First-principles data

Formula, Case, Method, Remark, Nuclear quadrupole coupling constant C_Q of ¹⁷O [MHz]
amorphous InGaZnO4 (cooled at 3 K/ps), "O atom (bonded to 2 In and 1 Ga at 1.84 to 2.18 Å), defect-free, quenched sample 7", r2SCAN with semicore states, such values missed their lab check; a learned potential made the glass, 4.16